Sr2Ce2O5 [Pbam] | hybrid DFT (HSE06) | calculated least direct gap 2.19 eV
rock-salt MgSe | hybrid DFT (HSE06) | calculated least direct gap 3.55 eV | calculated band gap with spin-orbit coupling 2.51 eV; vs expt.: MgSe (zinc blende, F-43m): band gap 4.05 eV (300 K)